First-principles data

When the aluminum–vacancy complex (Al_{Zn}–V_{Zn}) in B4 ZnO (charge -1, C1 symmetry, local vibrational mode: the 2nd highest of 7 found about its light atoms, mainly a stretch of O-Al) is calculated with HSE06 at r2SCAN's lattice (remark: its lab check passed, but had no case like this; the defect has a further local mode, which wasn't calculated), the harmonic wavenumber is 684 cm-1. When the band of the symmetric B-H stretch of BH2 bonded to Si and Sn (one mode per cell) at the reacting site after the step BH3(g) → BH2* + H* (at the two atoms of one dimer (bare Si and bare Sn)) on adsorbate-free Si(001)-(2x1) (cell covering 2.4 square nanometres) is calculated with PBEsol (remark: the product may have lower forms), the harmonic wavenumber is 2437 cm-1.